Computed values

According to r2SCAN meta-GGA, Ba4C3Si4 (P21, No. 4) has a ΔEf of -0.25 eV atom⁻¹. According to r2SCAN meta-GGA, C5MoTi3V (R3m, No. 160) has a ΔEf of -0.71 eV atom⁻¹.